Computed values

[r²SCAN+rVV10] T-phase (P42/nmc) HfO₂ (110) film with 8 layers of metal ions and vacuum on both sides, indices based on a 3.6 × 3.6 × 5.2 Å unit cell, bare surfaces (remark: not checked against measurements; it may have no barrier to the lower form; only metastable): interlayer spacing between cation layers 7 and 8 (numbered from the surface with the higher vacuum level) = 2.645 angstrom
[r²SCAN+rVV10] a free-standing (010) film of 10 cation layers cut from β (C2/m) Ga2O3, indexed on a 12.2 × 3.0 × 5.8 Å cell, with 2 × (3 O replaced by 2 N) on each face per 69 Å² cell (remark: not checked against measurements; it may have no barrier to the lower form; only metastable): interlayer spacing between cation layers 7 and 8 (numbered from the surface with the higher vacuum level) = 1.454 angstrom, interlayer spacing between cation layers 8 and 9 (numbered from the surface with the higher vacuum level) = 1.614 angstrom, interlayer spacing between cation layers 9 and 10 (numbered from the surface with the higher vacuum level) = 1.132 angstrom